DFT results

compound  symmetry  system  method  remark  result
GeSi5C5Sn  Cm  -  DFT (PBEsol)  -  unit cell dimension a 12.29 Å; cell length b 3.232 Å; lattice parameter c 7.949 Å; density 4.279 g cm⁻³; average nearest-neighbor distance ⟨d_NN⟩ 1.956 Å; conventional unit cell angle β 105.7 °
LiZr4N4Cl4  R-3m  +1.5% biaxial strain in the (0001) plane, other dimensions held  PBE+D3(BJ)  -  average nearest-neighbor distance ⟨d_NN⟩ 2.310 Å; minimum distance from Zr to its nearest neighbors 2.050 Å; d_max from Zr to its first coordination shell 2.205 Å
Hf1 N2 Ti1  #164  -  PET-OMat-S (machine-learned potential)  without LO-TO splitting  highest optical phonon frequency at Γ 507 cm-1
Al5 As2 P1 Sb2  #8  -  PBE+D3(BJ)  -  orientationally averaged effective hole mass (harmonic average) 0.329 m_e